Simulation summary

r2SCAN+U (on a learned potential's structures, which DFT didn't relax again where its forces were small, with any size correction from that potential's own relaxations) run on K2LaSb3O10 (P23), ion: O, by: vacancy, directions: 1 finished: migration barrier for O by vacancies along the easiest path = 3.17 eV